DFT results

| crystal | space group | theory | powder d [pm/V] | largest d with pump and harmonic polarised alike [pm/V] | Miller ratio [pm/V] |
|---|---|---|---|---|---|
| Na3Ca3InP4 | No. 186 | r²SCAN | 14.9 | 17.0 | 0.085 |
| ordered Mg0.2Cd0.8Te | No. 160 | r²SCAN | 42.8 | 60.4 | 0.211 |